DFT results

Q: What does r2SCAN meta-GGA give for Ni$_{2}$PdPt [Cmmm, orthorhombic]?
A: The closest Ni–Pd contact distance is 2.62 angstrom and the closest Ni–Pt contact distance is 2.62 angstrom.

Q: What does r2SCAN meta-GGA give for MgFeRhPd [F-43m, cubic]?
A: The DOS(E$_{F}$) is 0.64 per eV per atom.

Task: estimate the r2SCAN meta-GGA result for FeZr$_{6}$N$_{4}$ [Cmcm, orthorhombic].
Answer: closest Zr–N contact distance 2.26 angstrom and closest Fe–Zr contact distance 2.54 angstrom

Q: What does r2SCAN meta-GGA give for Sc$_{4}$Rh$_{2}$Cu [R-3m, rhombohedral]?
A: The interband ε$_{2}$ at 3 eV is 10 and the interband ε$_{2}$ at 5 eV is 10.

Q: What does r2SCAN meta-GGA give for La2CuPtO6 [P21/m]?
A: The ΔH$_{f}$ is -2.27 eV per atom.

Task: estimate the r2SCAN meta-GGA result for AgBF4 [Pnma].
Answer: pressure derivative of the band gap 4.3 meV/GPa, calculated band-gap deformation potential dE_g/d ln V -0.18 eV, calculated dE_g^dir/d ln V -0.18 eV and bulk modulus under hydrostatic loading 42.2 GPa

Q: What does r²SCAN+U give for CaMn(PO4)2 [C2/m]?
A: The m$_{e}$* is 17.00 m0.

Q: What does r2SCAN meta-GGA give for Li3BN2 [P42/mnm]?
A: The single-crystal elastic constant C11 is 164 GPa, the single-crystal elastic constant C12 is 73.1 GPa, the single-crystal elastic constant C13 is 37.9 GPa, the single-crystal elastic constant C33 is 90.9 GPa, the single-crystal elastic constant C44 is 45.6 GPa and the single-crystal elastic constant C66 is 91.3 GPa.

Q: What does r2SCAN meta-GGA give for MnPdZnGa [F-43m, cubic]?
A: The occupation n_3d per Mn atom is 5.6, the normalized first moment of the occupied Mn 3d projected density of states about E$_{F}$ is -3.51 eV, the occupation n_4d per Pd atom is 9.4, the normalized first moment of the occupied Pd 4d projected density of states about E$_{F}$ is -3.82 eV, the occupation n_3d per Zn atom is 10 and the normalized first moment of the occupied Zn 3d projected density of states about E$_{F}$ is -7.91 eV.

Task: estimate the r2SCAN meta-GGA result for Pd2Ag5 [C2/c].
Answer: DOS(E$_{F}$) 0.27 per eV per atom

Q: What does r2SCAN meta-GGA give for CsNdNb2O7 [P4/mmm]?
A: The ab-plane effective electron mass is 0.35 m0.

Task: estimate the r2SCAN meta-GGA result for Co$_{2}$Ga$_{2}$Sn [P-3m1, trigonal].
Answer: Co 3d partial density of states at the Fermi level per eV per Co atom 1.02, Ga 4s partial density of states at the Fermi level per eV per Ga atom 0.028, Ga 4p partial density of states at the Fermi level per eV per Ga atom 0.18, Sn 5s partial density of states at the Fermi level per eV per Sn atom 0.022 and Sn 5p partial density of states at the Fermi level per eV per Sn atom 0.17

Q: What does r²SCAN+rVV10 give for Au2GeTe3 [Cmc21]?
A: The N(E$_{F}$) including spin-orbit coupling is 0.09 per eV per atom.

Q: What does r2SCAN meta-GGA give for Ca$_{2}$Pd(PO$_{4}$)$_{2}$ [C2/m, monoclinic] (remark: elastically unstable)?
A: The density is 3.66 g/cm³.

Task: estimate the r²SCAN+rVV10 result for CsYScI$_{6}$ [C2, monoclinic].
Answer: average volume per atom 47.7 Å³/atom

Task: estimate the r2SCAN meta-GGA result for Nb3GaSi [Cmmm].
Answer: worst-axis ρ$_{0λ}$ 24.3 ×10⁻¹⁶ Ω m²